First-principles data

monoclinic (P21/c) HfO2 with Sn on 6.25% of the cation sites, clamped to the polar phase's (001) plane at 0% biaxial strain, in its own lowest orientation, one quasi-random Hf30Sn2O64 cell by HSE06 on r²SCAN+rVV10 geometries (remark: not checked against measurements) → highest occupied level relative to that of the polar Pca2_1 film, aligned at the anions -0.04 eV, ΔE_C relative to the polar Pca21 film (aligned at the anions) -0.15 eV
m-phase Hf0.5Zr0.5O2 (P21/c) with a titanium content of 12.5% of all cations, film constrained in plane to the (001) net of the polar phase, biaxially strained by 0%, own lowest-energy orientation, alloy modeled by one Hf14Zr14Ti4O64 SQS by HSE06 on r²SCAN+rVV10 geometries (remark: not checked against measurements) → highest occupied level relative to that of the polar Pca2_1 film, aligned at the anions -0.06 eV, ΔE_C relative to the polar Pca21 film (aligned at the anions) 0.03 eV
HfO2 + 12.5 at.% Gd (cation basis), orthorhombic Pbca, antipolar, with 3.12% of O sites empty to balance the dopant charge, film constrained in plane to the (111) net of the polar phase, biaxially strained by +2%, own lowest-energy orientation, alloy modeled by one Hf28Gd4O62 SQS by HSE06 on r²SCAN+rVV10 geometries (remark: not checked against measurements; 4f levels left out) → highest occupied level relative to that of the polar Pca2_1 film, aligned at the anions -0.07 eV, ΔE_C relative to the polar Pca21 film (aligned at the anions) 0.20 eV
polar orthorhombic (Pca21) HfO2 with Gd on 6.25% of the cation sites and compensating vacancies on 1.56% of the O sites, clamped to the polar phase's (001) plane at +2% biaxial strain, in its own lowest orientation, one quasi-random Hf30Gd2O63 cell by HSE06 on r²SCAN+rVV10 geometries (remark: not checked against measurements; 4f levels left out) → highest occupied level relative to that of the polar Pca2_1 film, aligned at the anions -0.02 eV, ΔE_C relative to the polar Pca21 film (aligned at the anions) 0.04 eV